rev-vdW-DF2 gives Cu2Sc5Te8 [R-3m] a net magnetic moment of 0.00 μB/atom.
r²SCAN predicts that NaLi2In4Rh5F30 [P-3] has a net magnetic moment of 0.00 μB/atom.
r²SCAN+D4 gives Au4Bi2Sb3 [P6_3/mmc] a net magnetic moment of 0.00 μB/atom.
r²SCAN gives Mn6SiB2 [Immm] a net magnetic moment of 0.00 μB/atom.
r²SCAN+rVV10 gives Na2BaGeTe4 [I-42m] a net magnetic moment of 0.00 μB/atom.
r²SCAN+U predicts that β-calcium chromite has a net magnetic moment of 0.00 μB/atom.
r²SCAN gives CsTaTeO6 [P4_122] a net magnetic moment of 0.00 μB/atom.
r²SCAN+rVV10 gives CsBaTaO4 [P4/nmm] a net magnetic moment of 0.00 μB/atom.
r²SCAN gives CaY7Si3O16(AsO4) [P1] a net magnetic moment of 0.00 μB/atom.
r²SCAN gives LiPd3O4 [Pmmm] a net magnetic moment of 0.00 μB/atom.
r²SCAN gives Ti4Ge4BiSb3 [P4/nmm] a net magnetic moment of 0.00 μB/atom.
r²SCAN gives AgAu2Sc6Ga3O15 [Cmc2_1] a net magnetic moment of 0.00 μB/atom.
r²SCAN gives Al12C3N8 [R3m] a net magnetic moment of 0.00 μB/atom.
optB86b-vdW gives GaOF [Pmmn] a net magnetic moment of 0.00 μB/atom.
r²SCAN predicts that Ta2CSe [P-3m1] has a net magnetic moment of 0.00 μB/atom.
r²SCAN+rVV10 gives NaPtSc6I12 [R-3] (remark: the magnetic order is undecided) a net magnetic moment of 0.05 μB/atom.
r²SCAN gives SrMg2AlN3 [Pbca] a net magnetic moment of 0.00 μB/atom.
r²SCAN gives Fe2Cu [Fmmm] (remark: the magnetic order is undecided) a net magnetic moment of 0.00 μB/atom.
r²SCAN predicts that Ta15V2In2 [P4/mmm] (remark: the magnetic order is undecided) has a net magnetic moment of 0.00 μB/atom.
r²SCAN+rVV10 gives Hg2Zn2Se3S [C2] a net magnetic moment of 0.00 μB/atom.
r²SCAN+rVV10 predicts that In2Te [P-3m1] has a net magnetic moment of 0.00 μB/atom.
r²SCAN+rVV10 predicts that CdSnAsP [I2_12_12_1] has a net magnetic moment of 0.00 μB/atom.
r²SCAN gives LaNiIr [Imma] a net magnetic moment of 0.00 μB/atom.
r²SCAN+U predicts that delafossite cuprous aluminate [R-3m] has a net magnetic moment of 0.00 μB/atom.
GGA-PBEsol predicts that Ce6SiO12 [R-3] has a net magnetic moment of 0.21 μB/atom.
r²SCAN gives Ti6RhGa [Pm-3] a net magnetic moment of 0.45 μB/atom.
HSE gives Zn3Ga4Ge3N10 [P2_1] a net magnetic moment of 0.00 μB/atom.
r²SCAN+rVV10 predicts that BaHfSe2 [P6_3/mmc] (remark: the magnetic order is undecided) has a net magnetic moment of 0.09 μB/atom.
r²SCAN gives Ti2Cu4Pb [Cmcm] a net magnetic moment of 0.00 μB/atom.
r²SCAN+rVV10 predicts that CoGa3 [P42/mnm] has a net magnetic moment of 0.00 μB/atom.
r²SCAN+rVV10 gives CsLiSn2 [Fd-3m] a net magnetic moment of 0.00 μB/atom.
r²SCAN+U gives CsFeSi2O6 [P1] a net magnetic moment of 0.00 μB/atom.